r²SCAN predicts that an O atom (bonded to 2 In and 2 Ga at 1.86 to 2.32 Å) in amorphous In-Ga-Zn-O (In:Ga:Zn = 1:2:1) (sample 3, generated by quenching, no defect introduced) (remark: such values missed their lab check; a learned potential made the glass) has a ¹⁷O quadrupolar coupling constant C_Q of 2.27 MHz and an EFG tensor asymmetry of 0.72. PW6B95-D3(BJ)//ωB97X-D3(BJ) predicts that the reactant complex of the gas-phase protolysis WOF4 + N2H4 → WO(NH2NH)F3 + HF (singlet) (remark: not checked against measurements) has an enthalpy relative to the separated reactants at 298 K of -105.4 kJ/mol. RPBE at r²SCAN's lattice gives the Oᵢ-Ti_Hf complex in monoclinic hafnium(IV) oxide (charge +2, C1 symmetry, local vibrational mode: the only one) (remark: its lab check passed, but had no case like this; may lie within the host's longitudinal optical band) a harmonic wavenumber ν̃ of 804 cm⁻¹. HSE gives the Taᵢ defect in elemental silicon (charge 0, spin 1/2, about C3v symmetry, nucleus: Si with 4 Si at 2.32 to 2.48 Å and 1 Ta at 2.46 Å, 2.46 Å from the atom with the most spin, mean of 3 alike) (remark: sensitive to the k-mesh; the isotropic part lacks core polarization) an isotropic ²⁹Si hyperfine parameter A_iso of 6.58 MHz and an anisotropic HF interaction constant b for ²⁹Si (defined by A∥ = a + 2b) of -0.35 MHz. HSE gives Zr on Y's site in cubic Y2O3 in Ia-3 (on the 8a site with 6 O neighbours at a mean 2.28 Å) (remark: less sure for a partly filled d or f shell; a lower state may be missing; the host's gap may be too narrow; this method missed its lab check) an ε(+/0) − E_v of 5.05 eV and an E_c − ε(+/0) of 0.61 eV. LAK on r²SCAN geometries gives an In atom (bonded to 6 O; 3.87 Å from the defect) at an O vacancy (charge +2; the missing O was bonded to 2 In and 2 Zn; nearest metals In at 2.0 Å, Zn at 2.4 Å, In at 2.7 Å, Zn at 2.8 Å and In at 3.4 Å) in amorphous In-Ga-Zn oxide (In:Ga:Zn = 4:1:1) (remark: such values missed their lab check, which had only other elements; a learned potential made the glass; includes a lasting rearrangement of the glass) an indium-115 quadrupolar coupling C_Q of 113 MHz. PBE0-D3(BJ)/SMD//B3LYP-D4 predicts that the wet-etch step in which HF and H₃O⁺ in water jointly break the B-O bond of the B₂O₃ cluster model B(OH)₂-OB(OH)₂ (with 3 extra water molecules treated explicitly, 1 mol L⁻¹ preassembled etchant, via an associative pathway) (remark: this method missed its lab check) has a free energy of activation ΔG_act (25 °C, max. rise from reactants or any prior minimum) of 52.9 kJ/mol and a log10 of the pseudo-first-order Eyring rate constant per bond in s⁻¹ at 25 °C and 1 mol/L preassociated etchant of 3.5. ωB97X-D3(BJ) predicts that gas-phase silyl group transfer between WO₂Cl₂ and Si₂H₆ producing WO₂(SiH₃)Cl and SiH₃Cl has a R_W–Cl (reacting bond in reactant 1) of 2.25 Å, a MBO of the reacting W–Cl bond in reactant 1 of 1.09, a Hirshfeld partial charge on the W atom of the first reactant of 0.78 e, a Si-Si bond length (reacting bond, second reactant) of 2.33 Å, a Mayer bond order (MBO) of the second reactant's reacting Si–Si bond of 0.95 and a q_Hirshfeld(Si) at the reaction site in reactant 2 of 0.2 e.